Calculated properties

crystal & symmetry & case & functional & remark & result & observed \\
\hline
Al4P2AsSb & Pmm2 & +2% uniaxial strain along [010] & PBEsol & - & energy relative to the unstrained cell 2.878 meV/atom; uniaxial stress, positive in tension 2.015 GPa & - \\
MoAl5 & P6322 & -1% uniaxial strain along [0001] & PET-OMat-S (machine-learned potential) & - & energy relative to the unstrained cell 1.253 meV/atom; uniaxial stress, positive in tension -2.560 GPa & - \\
Pb2SnS4 & #40 & - & r2SCAN & - & calculated smallest direct gap 2.095 eV & - \\
ZrGe2N4 & #160 & - & mBJ & - & mean electron effective mass 0.19 m_e & - \\
ordered Cs0.5Na0.5F & #166 & (0001) in-plane biaxial strain of +1.5%, no out-of-plane cell relaxation & revPBE & - & mean electron effective mass 0.47 m_e & - \\
La2Fe2Zn3Bi & #63 & - & PBE & - & net magnetic moment 0.48 μB/atom & - \\
SiC & #187 & - & PBE+D3(BJ) & - & density 3.757 g/cm³; mean distance to the nearest neighbour 2.074 Å; lattice constant a 2.829 Å; lattice constant c 2.556 Å; shortest distance from Si to another atom 2.074 Å & SiC (α, P63mc): density 3.2 g/cm³ (ceramic, sintered) \\
Hf3ZrTi2N6 & #6 & - & RPBE & - & density of states within about 0.4 eV of the Fermi level 0.369 states/eV per atom & - \\
Pd2SbHg & #225 & - & PBE & - & density of states within about 0.2 eV of the Fermi level 0.349 states/eV per atom & - \\
ZnP4 & #14 & - & PBEsol & - & lowest optical phonon at the zone centre (negative if imaginary) 24.75 cm⁻¹ & - \\
KIF2 & #166 & - & PBE+D3(BJ) & - & volume 23.9 Å³/atom & - \\
Cu3PS4 & Pmn21 & +4.5% shear strain between [100] and [001] & PBEsol & doubtful & mean electronic relative permittivity 10.30; long-wavelength refractive index (mean over directions) 3.209 & - \\